Q: What does r2SCAN give for rhombohedral In6TeO12 (space group R-3, rhombohedral)?
A: The n(Te 5p) per atom summed over filled states is 1.3, the tellurium 5p band centre (filled states only, valence band top at zero) is -5.05 eV, the n(O 2p) per atom summed over filled states is 4.9 and the oxygen 2p band centre (filled states only, valence band top at zero) is -1.97 eV.

Task: estimate the r²SCAN+rVV10 result for triclinic HoPSe4 (space group P-1, triclinic).
Answer: n(Ho 5d) per atom summed over filled states 1.8, n(P 3p) per atom summed over filled states 2.9, n(Se 4p) per atom summed over filled states 4.4 and selenium 4p band centre (filled states only, valence band top at zero) -2.26 eV

Task: estimate the r2SCAN result for orthorhombic La5Sn intermetallic (space group Cmmm, orthorhombic).
Answer: n(La 5d) per atom summed over filled states 2.3, band center ε_5d − EF of occupied La states -1.03 eV, n(La 4f) per atom summed over filled states 0.1, band center ε_4f − EF of occupied La states -0.71 eV, n(Sn 5s) per atom summed over filled states 1.4 and band center ε_5s − EF of occupied Sn states -7.07 eV

Q: What does r2SCAN give for tetragonal gadolinium nickel antimonide (GdNiSb2) (space group P4/nmm, tetragonal)?
A: The n(Sb 5s) per atom summed over filled states is 1.6, the band center ε_5s − EF of occupied Sb states is -9.73 eV, the n(Sb 5p) per atom summed over filled states is 3.5 and the band center ε_5p − EF of occupied Sb states is -3.30 eV.

Task: estimate the r2SCAN result for SiO2 (space group Pmma).
Answer: n(Si 3p) per atom summed over filled states 0.9, silicon 3p band centre (filled states only, valence band top at zero) -4.79 eV, n(O 2p) per atom summed over filled states 5.2 and oxygen 2p band centre (filled states only, valence band top at zero) -2.91 eV

Task: estimate the r2SCAN result for orthorhombic Y7Ir2Bi2 intermetallic (space group Imm2, orthorhombic).
Answer: n(Y 4d) per atom summed over filled states 2.0, band center ε_4d − EF of occupied Y states -1.87 eV, n(Ir 5d) per atom summed over filled states 8.1, band center ε_5d − EF of occupied Ir states -2.49 eV, n(Bi 6s) per atom summed over filled states 1.6 and band center ε_6s − EF of occupied Bi states -10.95 eV

Task: estimate the r2SCAN result for monoclinic rhodium titanium sulfide (RhTi6S12) (space group C2/m, monoclinic).
Answer: n(Rh 4d) per atom summed over filled states 7.9, band center ε_4d − EF of occupied Rh states -3.00 eV, n(Ti 3d) per atom summed over filled states 2.7, band center ε_3d − EF of occupied Ti states -3.43 eV, n(S 3p) per atom summed over filled states 4.5 and band center ε_3p − EF of occupied S states -3.65 eV

Q: What does r2SCAN give for Ba3IrIn3 (space group C2/m)?
A: The n(Ba 5p) per atom summed over filled states is 5.9, the band center ε_5p − EF of occupied Ba states is -13.99 eV, the n(Ir 5d) per atom summed over filled states is 8.4, the band center ε_5d − EF of occupied Ir states is -1.96 eV, the n(In 5s) per atom summed over filled states is 1.5 and the band center ε_5s − EF of occupied In states is -5.22 eV.

Q: What does r²SCAN+U+rVV10 give for Ag3MoBr6Cl2 (space group C2/m)?
A: The n(Ag 4d) per atom summed over filled states is 9.7, the band center ε_4d − EF of occupied Ag states is -3.01 eV, the n(Mo 4d) per atom summed over filled states is 4.6, the band center ε_4d − EF of occupied Mo states is -3.01 eV, the n(Br 4p) per atom summed over filled states is 5.4 and the band center ε_4p − EF of occupied Br states is -2.45 eV.

Q: What does r²SCAN+rVV10 give for triclinic C6H20N4Si (space group P-1, triclinic)?
A: The n(N 2p) per atom summed over filled states is 3.6, the nitrogen 2p band centre (filled states only, valence band top at zero) is -4.24 eV, the n(H 1s) per atom summed over filled states is 0.6, the hydrogen 1s band centre (filled states only, valence band top at zero) is -5.49 eV, the n(Si 3p) per atom summed over filled states is 1.4 and the silicon 3p band centre (filled states only, valence band top at zero) is -4.13 eV.

Q: What does r²SCAN+rVV10 give for C14H12CoN2O10 (space group P-1)?
A: The n(C 2p) per atom summed over filled states is 2.3, the carbon 2p band centre (filled states only, valence band top at zero) is -6.42 eV, the n(O 2p) per atom summed over filled states is 4.7 and the oxygen 2p band centre (filled states only, valence band top at zero) is -5.14 eV.

Task: estimate the r2SCAN result for PrOsPO (space group P4/nmm).
Answer: n(O 2p) per atom summed over filled states 4.8 and band center ε_2p − EF of occupied O states -3.81 eV

Task: estimate the r2SCAN result for monoclinic barium strontium technetium oxide (Ba2SrTcO6) (space group P2_1/c, monoclinic).
Answer: n(Ba 5p) per atom summed over filled states 5.9, band center ε_5p − EF of occupied Ba states -12.48 eV, n(Tc 4d) per atom summed over filled states 4.3, band center ε_4d − EF of occupied Tc states -5.56 eV, n(O 2p) per atom summed over filled states 5.0 and band center ε_2p − EF of occupied O states -3.38 eV

Task: estimate the r²SCAN+rVV10 result for cubic europium cadmium oxide (Eu3CdO) (space group Pm-3m, cubic).
Answer: n(O 2p) per atom summed over filled states 4.8 and band center ε_2p − EF of occupied O states -4.73 eV

Task: estimate the r2SCAN result for YPuO2Te (space group I4mm).
Answer: n(Y 4d) per atom summed over filled states 1.4, yttrium 4d band centre (filled states only, valence band top at zero) -4.79 eV, n(Pu 6d) per atom summed over filled states 1.6, plutonium 6d band centre (filled states only, valence band top at zero) -4.94 eV, n(Pu 5f) per atom summed over filled states 5.3 and plutonium 5f band centre (filled states only, valence band top at zero) -1.03 eV

Q: What does r2SCAN give for monoclinic Ca2Mn2C2N (space group C2/m, monoclinic)?
A: The n(Mn 3d) per atom summed over filled states is 5.6, the band center ε_3d − EF of occupied Mn states is -3.06 eV, the n(C 2p) per atom summed over filled states is 3.6, the band center ε_2p − EF of occupied C states is -3.71 eV, the n(N 2p) per atom summed over filled states is 4.5 and the band center ε_2p − EF of occupied N states is -4.41 eV.

Task: estimate the r2SCAN result for cubic ScCo4Sn intermetallic (space group F-43m, cubic).
Answer: n(Sc 3d) per atom summed over filled states 2.1, band center ε_3d − EF of occupied Sc states -2.44 eV, n(Co 3d) per atom summed over filled states 7.7, band center ε_3d − EF of occupied Co states -2.82 eV, n(Sn 5s) per atom summed over filled states 1.4 and band center ε_5s − EF of occupied Sn states -8.64 eV

Task: estimate the r2SCAN result for orthorhombic actinium aluminum nitride (Ac2AlN3) (space group Cmce, orthorhombic).
Answer: n(Al 3p) per atom summed over filled states 0.9, aluminum 3p band centre (filled states only, valence band top at zero) -3.10 eV, n(Ac 6d) per atom summed over filled states 1.4, actinium 6d band centre (filled states only, valence band top at zero) -2.00 eV, n(Ac 5f) per atom summed over filled states 0.4 and actinium 5f band centre (filled states only, valence band top at zero) -1.82 eV

Q: What does r2SCAN give for monoclinic Ba2MgAg6In intermetallic (space group C2/m, monoclinic)?
A: The n(Ba 5p) per atom summed over filled states is 6.0, the band center ε_5p − EF of occupied Ba states is -14.25 eV, the n(Ag 4d) per atom summed over filled states is 9.9, the band center ε_4d − EF of occupied Ag states is -4.92 eV, the n(In 5s) per atom summed over filled states is 1.6 and the band center ε_5s − EF of occupied In states is -5.46 eV.

Q: What does r2SCAN give for rhombohedral Ca2MgZn16 intermetallic (space group R3m, rhombohedral)?
A: The n(Zn 3d) per atom summed over filled states is 10 and the band center ε_3d − EF of occupied Zn states is -7.73 eV.

Q: What does r²SCAN+rVV10 give for monoclinic nickel palladium selenide (NiPd3Se8) (space group C2/m, monoclinic)?
A: The n(Ni 3d) per atom summed over filled states is 8.6, the band center ε_3d − EF of occupied Ni states is -2.76 eV, the n(Pd 4d) per atom summed over filled states is 8.7, the band center ε_4d − EF of occupied Pd states is -4.03 eV, the n(Se 4p) per atom summed over filled states is 4.3 and the band center ε_4p − EF of occupied Se states is -3.65 eV.

Task: estimate the r2SCAN result for tetragonal Sr2Au4AlSn3 intermetallic (space group P-4m2, tetragonal).
Answer: n(Sn 5p) per atom summed over filled states 3.2 and band center ε_5p − EF of occupied Sn states -3.03 eV

Q: What does r²SCAN+rVV10 give for CsGdHgTe3 (space group Cmcm)?
A: The n(Cs 5p) per atom summed over filled states is 6.0, the cesium 5p band centre (filled states only, valence band top at zero) is -8.61 eV, the n(Gd 5d) per atom summed over filled states is 1.9, the n(Gd 4f) per atom summed over filled states is 7.1, the gadolinium 4f band centre (filled states only, valence band top at zero) is -5.31 eV and the n(Hg 5d) per atom summed over filled states is 9.9.

Task: estimate the r2SCAN result for cubic Y4AsS3 (space group Pm-3m, cubic).
Answer: n(Y 4d) per atom summed over filled states 2.1, n(As 4s) per atom summed over filled states 1.5, band center ε_4s − EF of occupied As states -11.78 eV, n(As 4p) per atom summed over filled states 3.9, band center ε_4p − EF of occupied As states -3.61 eV and n(S 3p) per atom summed over filled states 4.7

Task: estimate the r2SCAN result for orthorhombic Nb5Ga2Sn intermetallic (space group Fmmm, orthorhombic).
Answer: n(Sn 5s) per atom summed over filled states 1.2, band center ε_5s − EF of occupied Sn states -8.35 eV, n(Sn 5p) per atom summed over filled states 2.8 and band center ε_5p − EF of occupied Sn states -3.24 eV

Task: estimate the r2SCAN result for tetragonal ordered Sr0.5Ca2.5Cd2 (space group P4/mmm, tetragonal).
Answer: n(Cd 4d) per atom summed over filled states 10 and band center ε_4d − EF of occupied Cd states -8.90 eV

Q: What does r2SCAN give for monoclinic calcium iridium antimonide (Ca2Ir2Sb) (space group C2/c, monoclinic)?
A: The n(Ir 5d) per atom summed over filled states is 8.4, the band center ε_5d − EF of occupied Ir states is -2.44 eV, the n(Sb 5s) per atom summed over filled states is 1.7, the band center ε_5s − EF of occupied Sb states is -10.24 eV, the n(Sb 5p) per atom summed over filled states is 3.8 and the band center ε_5p − EF of occupied Sb states is -3.97 eV.

Q: What does r2SCAN give for orthorhombic yttrium silver oxide (YAgO) (space group Cmce, orthorhombic)?
A: The n(Ag 4d) per atom summed over filled states is 9.8, the band center ε_4d − EF of occupied Ag states is -5.01 eV, the n(Y 4d) per atom summed over filled states is 1.4, the band center ε_4d − EF of occupied Y states is -4.98 eV, the n(O 2p) per atom summed over filled states is 4.9 and the band center ε_2p − EF of occupied O states is -5.52 eV.

Task: estimate the r2SCAN result for tetragonal NbSiO4 (space group I4_1/amd, tetragonal).
Answer: n(Nb 4d) per atom summed over filled states 2.7, niobium 4d band centre (filled states only, valence band top at zero) -5.47 eV, n(Si 3p) per atom summed over filled states 0.8, silicon 3p band centre (filled states only, valence band top at zero) -7.93 eV, n(O 2p) per atom summed over filled states 5.0 and oxygen 2p band centre (filled states only, valence band top at zero) -6.49 eV

Task: estimate the r2SCAN result for rhombohedral BaGe7P12 (space group R-3, rhombohedral).
Answer: n(Ba 5p) per atom summed over filled states 6.0, barium 5p band centre (filled states only, valence band top at zero) -13.51 eV, n(Ge 4s) per atom summed over filled states 1.3, germanium 4s band centre (filled states only, valence band top at zero) -9.38 eV, n(Ge 4p) per atom summed over filled states 2.5 and germanium 4p band centre (filled states only, valence band top at zero) -4.77 eV

Task: estimate the r2SCAN result for monoclinic zirconium manganese germanide (Zr2MnGe2) (space group C2/m, monoclinic).
Answer: n(Ge 4p) per atom summed over filled states 3.1 and band center ε_4p − EF of occupied Ge states -3.39 eV

Q: What does r2SCAN give for rhombohedral Sr5Al9 intermetallic (space group R-3m, rhombohedral)?
A: The n(Al 3p) per atom summed over filled states is 2.6 and the band center ε_3p − EF of occupied Al states is -2.37 eV.